Calculated properties

HSE06 predicts that C6H10CuLi2O11 [P-1] has a calculated least direct gap of 4.83 eV.